* monoclinic Ti2Al2BiY2RbO12 [Cm, #8]: r²SCAN rigidity modulus 94 GPa, modulus of elasticity 234 GPa
* rhombohedral calcium gallium nitride (CaGa3N3) [R3m, #160]: HSE N_v*K* for holes (HSE06) 3.1, smallest principal hole effective mass (HSE06) 0.19 mₑ, HSE06 hole effective mass along the heaviest direction 2.66 mₑ, minimum same-k energy spacing between the topmost valence band and the next near the valence band maximum in HSE06 0.79 eV, assured hole complexity factor calculated with the HSE06 hybrid functional 3.1, assured m*_DOS,h (HSE06) 1.06 mₑ